Calculated properties

formula & symmetry & theory & remark & formation enthalpy [eV/atom] \\
\hline
Hf2SnSSe5 & P3m1 & rVV10 & - & -1.01 \\
IrV & I4_1/amd & LDA & - & -0.42 \\
Nb2Ru3Sn2 & R3m & r2SCAN & - & -0.39 \\
GaNi2Y & R-3m & SevenNet-l3i5 (machine-learned potential) & - & -0.55 \\
AuIr2Y3 & P4/mmm & r2SCAN+D3(BJ)-ATM & - & -0.92 \\
Al6P5Sb & P3m1 & MS-B86bl & - & -0.55 \\
SrPbCu2As2 & P-3m1 & BEEF-vdW & - & -0.42 \\
Al3Co2W & P4/mmm & LDA & - & -0.40 \\
MoZrCrRu & P4mm & HSE06 & - & 0.09 \\
B6MgTi2 & P6/mmm & PET-MAD-S 1.6 (machine-learned potential) & - & -0.78 \\
O6Sb2Sn & C2/c & PBEsol & - & -1.36 \\
C2N2Nb3Ti & I4/mmm & r2SCAN-L & doubtful: it includes the strain energy of another functional's geometry & -1.06 \\
Sr4Te2BrCl3 & Cm & r2SCAN & - & -2.47 \\
InMg4Pd & I422 & rMS-RPBEl & - & -0.30 \\
Ga2Al3As5 & I-4m2 & PBEsol & - & -0.39 \\
VZr2CN2 & Imm2 & r2SCAN+rVV10 & - & -1.41 \\
AsB6P2Sb3 & P3m1 & r2SCAN+D3(BJ) & doubtful: it includes the strain energy of another functional's geometry & 0.11 \\
Cl6Cs2KLa & Fm-3m & TPSS & - & -2.22 \\
CGaOY & R-3m & SevenNet-l3i5+D3(BJ) (machine-learned potential) & - & -1.41 \\
BeCd2MgSe3Te & Cm & AM05 & - & -0.66 \\
Hf2ZrC3 & I4/mmm & HSE06 & - & -1.04 \\
CGeSi6 & R3m & AM05 & - & 0.21 \\
AgAlCo2 & P3m1 & AM05 & doubtful: it includes the strain energy of another functional's geometry & 0.10 \\
BiCdF6Rb & P312 & mBEEF & - & -2.59 \\